## wurtzite gallium nitride, Ru incorporated on the Ga sublattice, charge 0, spin 1/2, about Cs symmetry, nucleus: Ga with 4 N at 1.94 to 1.96 Å, 3.11 Å from the atom with the most spin, mean of 2 alike
DFT-HSE06 results
remark: the isotropic part lacks core polarization
gallium-69 contact hyperfine constant: -11.8 MHz
b(⁶⁹Ga) (axial hf term, A∥ = a + 2b): 1.17 MHz

## zinc-blende GaAs in F-43m, Sn on Ga's site next to a vacancy of As, charge +1, spin 1/2, about Cs symmetry, nucleus: Ga with 3 As at 2.48 to 2.50 Å, with the most spin
DD-PBE0 on HSE06 geometries results
remark: this charge is never the stable one; the isotropic part lacks core polarization
gallium-69 contact hyperfine constant: 1847 MHz
b(⁶⁹Ga) (axial hf term, A∥ = a + 2b): 59.6 MHz

## monoclinic gallium oxide, complex formed by Mg incorporated on the Ga sublattice and Al incorporated on the Ga sublattice, charge 0, spin 1/2, on the Ga site with 6 O at a mean 2.00 Å and the Ga site with 6 O at a mean 2.00 Å, about C1 symmetry, nucleus: Ga with 4 O at 1.81 to 1.93 Å, 1.93 Å from the atom with the most spin
r2SCAN on HSE06 geometries results
remark: the isotropic part lacks core polarization; in a test radical the isotropic part was over 25% off the all-electron value
gallium-69 contact hyperfine constant: -71.8 MHz
b(⁶⁹Ga) (axial hf term, A∥ = a + 2b): 1.87 MHz

## w-aluminum nitride, complex formed by Mg incorporated on the Al sublattice and Ga incorporated on the Al sublattice, charge 0, spin 1/2, about Cs symmetry, nucleus: Ga with 4 N at 1.92 to 1.96 Å, part of the defect, 1.96 Å from the atom with the most spin
PBEsol on HSE06 geometries results
remark: the isotropic part lacks core polarization
gallium-69 contact hyperfine constant: -59.7 MHz
b(⁶⁹Ga) (axial hf term, A∥ = a + 2b): 3.21 MHz

## cubic gallium phosphide, complex formed by an interstitial H atom and Zn incorporated on the Ga sublattice, charge -1, spin 1/2, about Cs symmetry, nucleus: Ga with 4 P at 2.34 to 2.37 Å and 1 H at 2.54 Å, 3.85 Å from the atom with the most spin, mean of 2 alike
PBEsol on HSE06 geometries results
remark: this charge is never the stable one; the isotropic part lacks core polarization
gallium-69 contact hyperfine constant: 186 MHz
b(⁶⁹Ga) (axial hf term, A∥ = a + 2b): 3.05 MHz